Simulation summary

InP(110) at zero adsorbate coverage, etch step *InF + HF(g) → *InF-F + H (on 1 P), where F is shared with In (HF splitting its H-F bond; once the site has reacted with 1 HF), periodic surface cell, 1.47 nm² in area
functional: r2SCAN+rVV10
ZPVE correction to the activation barrier from the adsorbed state: -0.12 eV
ΔZPE of the transition state relative to the separated reactants: -0.08 eV
ΔZPE_ads (before reaction): 0.03 eV
ΔE_ZPE for the reaction, from isolated reactants to product: 0.00 eV